Calculated properties

According to SevenNet-l3i5 (machine-learned potential), Fe2Ni3Cu in P4/mmm has an elastic constant C44 of 94.45 GPa, a polycrystalline Poisson's ratio ν (Hill average) of 0.316, a longitudinal sound velocity vl (polycrystalline) of 5.270 km/s, an aggregate shear-wave velocity VS of 2.735 km/s and a Debye temperature (elastic) of 403.8 K.

At the r2SCAN+D3(BJ) level, TiMo2SnS8 in P2/m shows a theoretical density of 4.275 g/cm^3, a mean nearest-neighbour (NN) spacing of 2.443 Å, an a-axis lattice constant of 6.153 Å, a unit-cell parameter b of 3.400 Å, a cell length c of 11.42 Å and a β (conventional cell) of 90.42 degrees.

At the DFT-PBEsol level, Na2Ag2ThS4 in C2/m shows a hole effective mass (harmonic mean over directions) of 0.707 m0, a Hill shear modulus of 16.72 GPa, a Hill-averaged Young's modulus of 43.57 GPa, a polycrystalline Poisson's ratio ν (Hill average) of 0.303 and a longitudinal sound velocity vl (polycrystalline) of 3.378 km/s.

At the DFT-PBEsol level, Si2SeS2 in Cc (on the lattice of Ge2SeS2) shows a lowest optical-branch frequency at the BZ center (negative for an imaginary mode) of 31.40 cm⁻¹, a one-third of the trace of the high-frequency dielectric tensor of 5.458 and a directionally averaged long-wavelength refractive index of 2.336.

According to DFT-r2SCAN, Bi4O7 in P-1 (+3% biaxial strain in the (100) plane, other dimensions held) has an E_strain of 15.44 meV atom⁻¹ and an average of the two in-plane principal stresses (tension taken as positive) of 4.751 GPa.

At the OFR2 level, Ca2CuN2 in I4/mmm shows a N(E) within ~0.2 eV of EF of 0.692 states/eV per atom.

According to HSE12s, PbCdZn6Se8 in P-42m has a calculated minimum direct energy gap of 2.124 eV.

According to DFT-PBEsol, In2AlPSb2 in Cm has a Hill shear modulus of 26.74 GPa, a Hill-averaged Young's modulus of 68.75 GPa, a polycrystalline Poisson's ratio ν (Hill average) of 0.285, a calculated Vickers hardness (empirical relation) of 4.038 GPa and a longitudinal sound velocity vl (polycrystalline) of 4.216 km/s.

At the DFT-HSE06 level, GaBNP in Pmc21 (-1.2% uniaxial strain along [100]) shows a calculated bandgap energy of 1.32 eV.

According to r2SCAN+D3(BJ), K2CdSnS4 in C2 has a static dielectric constant κ of 8.6.

According to r2SCAN+D3(BJ)-ATM, TiAlO3 in R-3 has a N(E) within ~0.2 eV of EF of 0.387 states/eV per atom, a degree of spin polarisation around EF of 100 % and a largest on-site spin moment of 0.728 μB.

According to DFT-r2SCAN, NaMoAl2F6 in Fm-3m (on the lattice of NaMoTl2F6) has a magnetization M of 0.30 μB per atom.